compound & symmetry & case & method & remark & result \\
\hline
CoGa2 & P4/mmm & - & HSE06 & doubtful: it includes the strain energy of another functional's geometry & E_form -0.12 eV per atom \\
BaMnCO3F2 & P63/m & AFM, alternating (0001) planes & mTASK & - & computed direct band gap 5.453 eV \\
CdSn3Zn2O6 & Cmm2 & - & SG4 & - & average DOS within approximately ±0.4 eV of the Fermi level 0.148 states/eV per atom \\
C26H16O2 & P21/c & at 1 GPa & r2SCAN+D4 & - & conduction-band effective mass 1.19 m_e \\
Mo4WAl & C2/m & (001) plane strained biaxially by -1% & PBEsol & - & average volume per atom 15.1 A^3/atom \\
NbCo2 & P63/mmc & (0001) plane strained biaxially by +1.6% & optB88-vdW & - & net magnetic moment μ 0.23 μB per atom \\
Ti2FeIr2CuGa2 & P-4m2 & -1% biaxial strain in the (001) plane & PBEsol & - & out-of-plane strain ε⊥ for the (001) orientation 1.248 % \\
NbCuAl & Imma & - & HSE06 & - & average DOS within approximately ±0.2 eV of the Fermi level 0.392 states/eV per atom; shear modulus (VRH average) 102.5 GPa; E_Hill 254.6 GPa; VRH Poisson's ratio 0.242; longitudinal sound velocity vl (polycrystalline) 6.570 km s⁻¹; transverse elastic wave velocity in the polycrystal 3.834 km s⁻¹ \\
WIrCo2 & Cmcm & - & r2SCAN-L & doubtful: it includes the strain energy of another functional's geometry & E_form -0.14 eV per atom \\
Rb2MgMnF6 & P4/mmm & (001) plane strained biaxially by +1.5% & HSE06 & not the ground state & net magnetic moment μ 0.50 μB per atom \\
V4N & Pm-3m & (110) biaxial strain, ε∥ = +1%, ε⊥ = 0 & PBEsol & - & average DOS within approximately ±0.2 eV of the Fermi level 1.262 states/eV per atom; strain energy 3.419 meV/atom; half-trace of the in-plane stress tensor (compression negative) 4.631 GPa \\
MnCr3Pt12 & Im-3m & - & r²SCAN & - & E_form -0.38 eV per atom \\
cesium hexafluoroiridate(IV) & Fm-3m & - & mBEEF & doubtful: it includes the strain energy of another functional's geometry & E_form -2.35 eV per atom \\
TiRu6Si5 & Cmmm & - & HSE03 & - & computed VBM–CBM gap 0.00 eV \\
Zn4Cu3 & I4/mmm & -3% strain applied along the [110] axis & HSE06 & - & average DOS within approximately ±0.2 eV of the Fermi level 0.195 states/eV per atom \\
CuIn4GaO8 & F-43m & - & MACE-MPA-0 (machine-learned potential) & - & bulk modulus B 122 GPa \\